Simulation summary

| Crystal | Case | Method | Remark | Result |
|---|---|---|---|---|
| dissociation of adsorbed CH$_3$CH$_2$C into adsorbed CH$_3$CHC and H on Ir(100) | - | RPBE//rev-vdW-DF2 | not checked against measurements | energy of reaction with all species adsorbed separately 0.12 eV |
| transfer of one oxygen atom from HCO* to the surface, leaving CH*, on CoAl(110) (Al/Co-terminated, 3.3 preadsorbed Al(CH$_3$)/nm²) | 0.91 nm² cell | rev-vdW-DF2 | not checked against measurements; the program warned about an electronic state | energy of reaction with all species adsorbed separately -0.74 eV |
| TaN(111)/t-ZrO$_2$(100)/TaN(111) capacitor (P42/nmc film, Ta-terminated electrodes) under short-circuit boundary conditions | 8 cation planes thick, clamped to the polar phase's lattice, pseudocubic indices, fourfold axis in the plane along the polar phase's long axis, rock-salt TaN strained to fit the film, abrupt single-domain model | LDA on r2SCAN+rVV10 geometries | not checked against measurements; an electrode reconstructed; a band edge may be pinned at the Fermi level; an electrode reconstructed in the reference capacitor | share of the energy relative to the polar capacitor due to the two interfaces and the electric field -0.36 J/m^2 |
| gas-phase ion-pair formation e⁻ + ZnMe(iBu) → ZnMe⁻ + iBu⁺ (rearranged) + e⁻ | - | CCSD(T)//ωB97X-D3(BJ) | not checked against measurements | reaction threshold energy from thermochemistry at 0 K 8.88 eV |
| H loss from Si$_2$H$_6$* to give SiH$_3$SiH$_2$* and H* on the Si-terminated (112) facet of tetragonal-phase WSi$_2$ already carrying 6.4 Br adatoms per nm² | 1.24 nm² cell | harmonic transition-state theory on r2SCAN+rVV10//rev-vdW-DF2 | the same calculation in rev-vdW-DF2 missed its lab check on clean surfaces' barriers; the surface itself rearranges; the layer has a lower arrangement that the search missed; the saddle has no imaginary mode on a rigid slab; the saddle is mainly another motion than the bond's breaking | base-10 logarithm of the forward reaction rate constant in s⁻¹ at 200 °C 1.1; base-10 logarithm of the forward reaction rate constant in s⁻¹ at 300 °C 2.9; base-10 logarithm of the forward reaction rate constant in s⁻¹ at 400 °C 4.2 |
| uncovered (110) face of molybdenum | band of the symmetric Mo-F stretch of F bonded to three Mo (one mode per cell) at the reacting site before the step F* + SiF3* → SiF4 (earlier: SiF4 dissociates at its bond to F), 1.1 nm² cell | r2SCAN+rVV10 | not checked against measurements | I$_{IR}$ per cell (E ⊥ surface) 0.5 km/mol |
| hydroxylated monoclinic HfO2(-111), with 2.3 terminal OH and 2.3 bridging OH per nm² | band of the Hf-O stretch of OH bonded to Hf (one mode per cell) at the reacting site before the step O-H* + O-Hf(OH)3* → (O)2Hf(OH)2* + H2O (earlier: HfCl4 binds at O-H and loses Cl as HCl, then H2O replaces the grafted group's Cl with OH, releasing HCl (three times)), 1.3 nm² cell | rev-vdW-DF2 | such values missed their lab check in r2SCAN+rVV10 | harmonic frequency ω 688 1/cm |
| HfCpNCl adsorbed on Hf/N-terminated HfN(100) | - | rev-vdW-DF2 | this method missed its lab check | formation energy E$_f$ with respect to solid hafnium and gaseous CH$_4$, HCl, NH$_3$ and H$_2$ 1.04 eV |